First-principles data

Crystal & Symmetry & Case & Functional & Result \\
\hline
MnVNP & No. 9 & biaxially strained by +0.8% in the (001) plane & MACE-MPA-0 (machine-learned potential) & energy relative to the unstrained cell 0.747 meV/atom; mean in-plane stress, positive in tension 1.344 GPa \\
Li$_{2}$TaNbO$_{6}$ & No. 5 & biaxially strained by -4.5% in the (001) plane & MACE-MPA-0 (machine-learned potential) & energy relative to the unstrained cell 38.95 meV/atom; mean in-plane stress, positive in tension -11.89 GPa \\
RbAgGeF6 & P3m1 & +0.8% uniaxial strain along [0001] & DFT (PBE) & energy relative to the unstrained cell -0.083 meV/atom; uniaxial stress, positive in tension 0.111 GPa \\
GeSi$_{3}$ & No. 10 & biaxially strained by +0.8% in the (001) plane & GFN1-xTB (tight binding) & energy relative to the unstrained cell 1.422 meV/atom; mean in-plane stress, positive in tension 1.262 GPa \\
Hf$_{2}$ZrSiO$_{8}$ & No. 119 & +1.5% equibiaxial strain in (001), other strain components zero & DFT (PBEsol) & energy relative to the unstrained cell 6.992 meV/atom; mean in-plane stress, positive in tension 6.299 GPa \\
MgCd$_{2}$S$_{2}$Se & No. 156 & biaxially strained by -0.8% in the (11-20) plane & MACE-MPA-0 (machine-learned potential) & energy relative to the unstrained cell 0.763 meV/atom; mean in-plane stress, positive in tension -0.575 GPa \\
W4S7Te & P3m1 & -1.5% uniaxial strain along [11-20] & PET-OMAD-S+D3(BJ) (machine-learned potential) & energy relative to the unstrained cell 2.860 meV/atom; uniaxial stress, positive in tension -3.521 GPa \\
GeSi7 & Pm & -2.4% uniaxial strain along [001] & DFT (PBEsol) & energy relative to the unstrained cell 5.806 meV/atom; uniaxial stress, positive in tension -3.690 GPa \\
K$_{2}$Ag$_{2}$SeTe & No. 99 & +2.4% uniaxial strain parallel to [001] & DFT (PBE) & energy relative to the unstrained cell 1.289 meV/atom; uniaxial stress, positive in tension 0.560 GPa \\
Cu$_{3}$TeS$_{3}$Cl & No. 160 & biaxially strained by -0.8% in the (0001) plane & SevenNet-0 (machine-learned potential) & energy relative to the unstrained cell 0.512 meV/atom; mean in-plane stress, positive in tension -0.474 GPa \\
CoMoGe$_{2}$ & No. 4 & uniaxial strain ∥ [010]: +2%, transverse dimensions constant & PET-OMAD-S (machine-learned potential) & energy relative to the unstrained cell 4.945 meV/atom; uniaxial stress, positive in tension 5.676 GPa \\
VTiCN & No. 160 & uniaxial strain ∥ [0001]: +2.4%, transverse dimensions constant & PET-OMAD-S (machine-learned potential) & energy relative to the unstrained cell 7.827 meV/atom; uniaxial stress, positive in tension 11.50 GPa \\